{"compound": "Ca2SF2", "space_group": "P-3m1", "system": "(10-11) surface, 9.0 Å film", "method": "r2SCAN", "mean nearest-neighbour distance [angstrom]": 2.303, "slab thickness between the outermost nuclei [angstrom]": 7.712, "minimum nearest-neighbour distance [angstrom]": 2.137}